amorphous Al2O3 with 7.2 OH per 100 Å² of surface, pyrrole adsorbed, lateral cell area: 1.11 nm² / ωB97M-V//r2SCAN+rVV10 (remark: not checked against measurements; includes a surface proton's move; one patch of a glass that a learned potential made; the slab has a lower form) / adsorption energy for molecular (undissociated) adsorption, negative if favourable: -1.00 eV
clean (110) facet of Mo, MoO2Cl2 adsorbed on a full inhibitor layer of acetic acid (bound by AcOH → C2H3O* + O* + ½ H2; 3.9 per nm²), less one molecule per cell,, lateral cell area: 1.54 nm² / rev-vdW-DF2//r2SCAN+rVV10 (remark: not checked against measurements) / adsorption energy for molecular (undissociated) adsorption, negative if favourable: -2.25 eV
clean (111) facet of Cu, 1,3-diisopropylimidazol-2-ylidene adsorbed, lateral cell area: 1.48 nm² / rev-vdW-DF2//r2SCAN+rVV10 (remark: this method missed its lab check on desorption) / adsorption energy for molecular (undissociated) adsorption, negative if favourable: -1.95 eV
a-Si3N4 slab terminated by NH2 (4.3 nm⁻²) and NH (4.3 nm⁻²), bis(ethylcyclopentadienyl)ruthenium adsorbed on a full inhibitor layer of trichloro(propyl)silane (bound by Si(nPr)Cl3 + H* → SiC3H7Cl2* + HCl; 2.6 per nm²), less one molecule per cell,, lateral cell area: 1.16 nm² / rev-vdW-DF2//r2SCAN+rVV10 (remark: not checked against measurements; one patch of a glass that a learned potential made; the slab has a lower form) / adsorption energy for molecular (undissociated) adsorption, negative if favourable: -0.67 eV
bare TiN(100), (2,4-dimethylpentadienyl)(ethylcyclopentadienyl)ruthenium adsorbed on a full inhibitor layer of bis(dimethylamino)dimethylsilane (bound by SiMe2(NMe2)2 → SiC4H12N* + C2H6N*; 1.1 per nm²), less one molecule per cell,, 1.78 nm² cell / r2SCAN+rVV10 (remark: not checked against measurements; its electronic state is in doubt) / adsorption energy for molecular (undissociated) adsorption, negative if favourable: -1.21 eV
amorphous HfO2 with 6.7 OH per 100 Å² of surface, bis(cyclopentadienyl)dimethylhafnium adsorbed on a full inhibitor layer of acetylacetone (enol) (bound by Hacac + OH* → C5H7O2* + H2O; 3.3 per nm²), lateral cell area: 1.19 nm² / ωB97M-V//r2SCAN+rVV10 (remark: not checked against measurements; one patch of a glass that a learned potential made) / adsorption energy for molecular (undissociated) adsorption, negative if favourable: -0.76 eV
α-cristobalite SiO2(101) with 4.9 Si-H per nm², aniline adsorbed, 1.63 nm² cell / ωB97M-V//r2SCAN+rVV10 (remark: not checked against measurements) / adsorption energy for molecular (undissociated) adsorption, negative if favourable: -0.51 eV
clean (110) facet of W, bis(ethylcyclopentadienyl)ruthenium adsorbed on a full inhibitor layer of butanal (bound by butanal → C4H7O* + ½ H2; 4.0 per nm²), less one molecule per cell,, lateral cell area: 1.48 nm² / r2SCAN+rVV10 (remark: not checked against measurements) / adsorption energy for molecular (undissociated) adsorption, negative if favourable: -0.98 eV
clean (0001) facet of Ru, dicarbonyl(cyclopentadienyl)cobalt adsorbed on a full inhibitor layer of aniline (bound by aniline → C6H6N* + ½ H2; 1.9 per nm²), lateral cell area: 1.57 nm² / r2SCAN+rVV10 (remark: not checked against measurements) / adsorption energy for molecular (undissociated) adsorption, negative if favourable: -3.33 eV
amorphous MoO3 with 4.1 × 10¹⁴ OH/cm² (model of Mo native oxide), MoF6 adsorbed, lateral cell area: 1.46 nm² / rev-vdW-DF2//r2SCAN+rVV10 (remark: not checked against measurements; one patch of a glass that a learned potential made) / adsorption energy for molecular (undissociated) adsorption, negative if favourable: -0.17 eV
a-WO3 surface (4.1 OH nm⁻²) representing the native oxide of tungsten, tetrakis(tert-butoxo)hafnium adsorbed, lateral cell area: 1.46 nm² / optB88-vdW//r2SCAN+rVV10 (remark: not checked against measurements; one patch of a glass that a learned potential made) / adsorption energy for molecular (undissociated) adsorption, negative if favourable: -1.77 eV
amorphous TiO2 with 4.1 OH per 100 Å² of surface, MoO2Cl2 adsorbed on a full inhibitor layer of 3-hexyne (bound by hexyne + H* → C6H11*; 2.7 per nm²), less one molecule per cell,, lateral cell area: 1.46 nm² / rev-vdW-DF2//r2SCAN+rVV10 (remark: not checked against measurements; includes a rearrangement of the surface; one patch of a glass that a learned potential made) / adsorption energy for molecular (undissociated) adsorption, negative if favourable: -0.73 eV